First-principles data

With r²SCAN molecular dynamics, we obtain for one impact of a neutral 50 eV Ar atom on H-terminated Si(111) with 7.8 H per nm² replaced by F (incident along the surface normal, on a trajectory passing 1.72 Å from the F atom 1.6 Å above the top and 1.72 Å from the Si atom at the top, substrate at 0 K, depth measured down from the topmost host atom, negative above it) (remark: one trajectory, not a mean) a kinetic energy carried by the projectile 0.8 fs into the trajectory of 50.02 eV, a kinetic energy carried by the projectile 5 fs into the trajectory of 49.93 eV, a kinetic energy carried by the projectile 9.2 fs into the trajectory of 49.24 eV, a kinetic energy carried by the projectile 13.4 fs into the trajectory of 47.09 eV, a kinetic energy carried by the projectile 17.7 fs into the trajectory of 44.44 eV and a kinetic energy carried by the projectile 22.1 fs into the trajectory of 40.41 eV. With r²SCAN molecular dynamics, we obtain for one impact of a neutral 25 eV Ar atom on fluorinated (-111) facet of m-HfO2 carrying 18.3 F per nm² (θ = 55°, impact parameters 1.61 Å to F at 1.2 Å above the top and 1.79 Å to F at 0.3 Å above the top, T = 0 K, depth z positive into the slab from the highest host atom, z < 0 above it) (remark: one trajectory, not a mean) a kinetic energy carried by the projectile 1.2 fs into the trajectory of 25.02 eV, a kinetic energy carried by the projectile 7.1 fs into the trajectory of 24.99 eV, a kinetic energy carried by the projectile 13 fs into the trajectory of 24.91 eV, a kinetic energy carried by the projectile 18.9 fs into the trajectory of 24.83 eV, a kinetic energy carried by the projectile 24.9 fs into the trajectory of 24.66 eV and a kinetic energy carried by the projectile 30.8 fs into the trajectory of 23.37 eV. With r²SCAN molecular dynamics, we obtain for one impact of a neutral 50 eV Ar atom on uncovered TiN(100) substrate (incident at 55° from the normal, on a line that passes 1.00 Å from N at the top and 0.68 Å from Ti 0.2 Å below the top, slab at 0 K, depths below the host's highest atom, negative above it) (remark: one trajectory, not a mean) a kinetic energy carried by the projectile 0.8 fs into the trajectory of 50.02 eV, a kinetic energy carried by the projectile 5 fs into the trajectory of 50.02 eV, a kinetic energy carried by the projectile 9.2 fs into the trajectory of 49.99 eV, a kinetic energy carried by the projectile 13.4 fs into the trajectory of 49.93 eV, a kinetic energy carried by the projectile 17.6 fs into the trajectory of 49.78 eV and a kinetic energy carried by the projectile 21.8 fs into the trajectory of 49.12 eV. Calculations on one impact of a neutral 15 eV Ar atom on bare amorphous Al2O3 (incident along the normal, aimed at a point 0.1 Å from the middle of the widest gap between the top atoms, on a line that passes 0.60 Å from O 1.6 Å below the top and 1.78 Å from Al 1.7 Å below the top, slab at 0 K, depths below the host's highest atom, negative above it) with r²SCAN molecular dynamics (remark: one trajectory, not a mean; a learned potential made the glass) yield a kinetic energy carried by the projectile 1.3 fs into the trajectory of 15.03 eV, a kinetic energy carried by the projectile 8.9 fs into the trajectory of 14.88 eV, a kinetic energy carried by the projectile 16.7 fs into the trajectory of 13.28 eV, a kinetic energy carried by the projectile 25.7 fs into the trajectory of 6.70 eV, a kinetic energy carried by the projectile 42.9 fs into the trajectory of 1.93 eV and a kinetic energy carried by the projectile 77.6 fs into the trajectory of 0.27 eV. With r²SCAN molecular dynamics, we obtain for one impact of a neutral 25 eV Ar atom on (0001) face of ruthenium, initially clean, with 15.9 O per nm² added (incident along the surface normal, on a trajectory passing 0.79 Å from the O atom 1.2 Å above the top and 0.77 Å from the Ru atom at the top, substrate at 0 K, depth measured down from the topmost host atom, negative above it) (remark: one trajectory, not a mean) a kinetic energy carried by the projectile 1.2 fs into the trajectory of 25.02 eV, a kinetic energy carried by the projectile 7.1 fs into the trajectory of 24.88 eV, a kinetic energy carried by the projectile 13 fs into the trajectory of 23.53 eV, a kinetic energy carried by the projectile 20.3 fs into the trajectory of 15.48 eV, a kinetic energy carried by the projectile 31.1 fs into the trajectory of 2.77 eV and a kinetic energy carried by the projectile 34.9 fs into the trajectory of 0.69 eV. With r²SCAN molecular dynamics, we obtain for one impact of a neutral 25 eV Ar atom on uncovered MgO(100) substrate (incident along the normal, aimed at a point 0.1 Å from the middle of the widest gap between the top atoms, on a line that passes 1.40 Å from O at the top and 1.45 Å from Mg at the top, slab at 0 K, depths below the host's highest atom, negative above it) (remark: the total energy wasn't well conserved; one trajectory, not a mean) a kinetic energy carried by the projectile 1.2 fs into the trajectory of 25.05 eV, a kinetic energy carried by the projectile 7.1 fs into the trajectory of 25.06 eV, a kinetic energy carried by the projectile 13 fs into the trajectory of 24.80 eV, a kinetic energy carried by the projectile 19 fs into the trajectory of 23.05 eV, a kinetic energy carried by the projectile 25.5 fs into the trajectory of 15.74 eV and a kinetic energy carried by the projectile 28.6 fs into the trajectory of 10.55 eV. With r²SCAN molecular dynamics, we obtain for one impact of a neutral 5 eV Cl atom on bare amorphous InGaZnO4 (incident along the normal, aimed at a point 0.1 Å from the highest In atom, on a line that passes 1.69 Å from O at the top and 0.10 Å from In 1.2 Å below the top, slab at 0 K, depths below the host's highest atom, negative above it) (remark: one trajectory, not a mean; a learned potential made the glass) a kinetic energy carried by the projectile 1.3 fs into the trajectory of 5.17 eV, a kinetic energy carried by the projectile 13.1 fs into the trajectory of 5.37 eV, a kinetic energy carried by the projectile 24.6 fs into the trajectory of 5.56 eV, a kinetic energy carried by the projectile 36.4 fs into the trajectory of 4.40 eV, a kinetic energy carried by the projectile 47.5 fs into the trajectory of 0.31 eV and a kinetic energy carried by the projectile 64.3 fs into the trajectory of 1.41 eV.